TaP in P-6m2, No. 187; RPA@r2SCAN; structural energy difference relative to the I41md form 7.88 meV/atom
reidite (ZrSiO4) in I4_1/a, No. 88, +1.5% biaxial strain parallel to (110), zero out-of-plane strain; rigid-ion Morse (force field); total energy per atom referenced to zero strain 8.158 meV/atom; average in-plane normal stress (+ tensile, − compressive) 8.367 GPa
HgF in I4/mmm, No. 139, P = 1.5 GPa; LDA; lowest Γ-point phonon frequency excluding acoustic modes (imaginary reported as negative) 44.42 cm^-1
SnLiCl3 in P1, No. 1; MACE-MPA-0 (machine-learned potential); Voigt–Reuss–Hill shear modulus 4.74 GPa; isotropic Young's modulus in the Voigt–Reuss–Hill (VRH) scheme 12.25 GPa; ν_VRH 0.293; isotropic aggregate V_P 2.512 km/s; speed of sound (shear waves, polycrystal) 1.359 km/s; Debye characteristic temperature from elastic data 145.3 K
InTe2 in P-3m1, +1% biaxial strain in the (10-10) plane; HSE06; DOS near E_F (about ±0.2 eV) 0.516 states/eV per atom; Fermi-surface average of v_F 8.020 10⁵ m/s
SnMn3N in Cmcm, No. 63; LDA; DOS near E_F (about ±0.2 eV) 1.151 states/eV per atom; spin polarisation in the vicinity of the Fermi level -12.97 %; maximum local spin moment 2.295 Bohr magnetons; vs experimental value: SnMn3N (T1 tetragonal (c/a > 1)): ordered moment = 3.5 μB (for Mn, Mn(III) site, approximate, preliminary data, neutron diffraction)
Al4CuNb5 in P4/mmm, No. 123, +1.6% biaxial strain parallel to (110), zero out-of-plane strain; r²SCAN; mean NN distance 2.816 Å; shortest center-to-vertex distance in the Cu coordination polyhedron 2.777 Å; distance from Cu to its farthest first-shell neighbor 2.832 Å
RuMnSe2 in P-4m2, No. 115; MS0 (remark: doubtful); calculated electronic band gap 0.00 eV
Pb2RuTaO6 in P4/mmm; PBEsol; average volume per atom 12.7 A^3/atom
half-Heusler NiErSb in F-43m, No. 216, +2% biaxial strain parallel to (110), zero out-of-plane strain; r²SCAN; magnetic moment 1.00 Bohr magnetons per atom
MoKCsOF5 in Imm2, No. 44, (010) plane strained biaxially by -1%; HSE06; lattice constant a 6.312 Å; unit-cell edge length b 6.362 Å; c-axis length 9.167 Å; calculated density 3.419 g/cm³; mean NN distance 2.132 Å; shortest center-to-vertex distance in the Cs coordination polyhedron 3.127 Å
Ni5Pt2Fe2 in C2/m, No. 12; MACE-MPA-0 (machine-learned potential); Voigt–Reuss–Hill shear modulus 79.95 GPa; isotropic Young's modulus in the Voigt–Reuss–Hill (VRH) scheme 211.6 GPa; ν_VRH 0.323; isotropic aggregate V_P 5.083 km/s; speed of sound (shear waves, polycrystal) 2.599 km/s; Debye characteristic temperature from elastic data 374.5 K